First-principles data

PdPt3O2Cl4 (C2/m) was studied in DFT (r2SCAN), where its average distance from Pd to its 2 nearest neighbors equals 2.036 Å and its average distance from Pt to its 2 nearest neighbors equals 2.033 Å.

La4NiPdN4 (Cmmm, No. 65) was studied in DFT (r2SCAN), where its average distance from Pd to its 2 nearest neighbors equals 2.084 Å.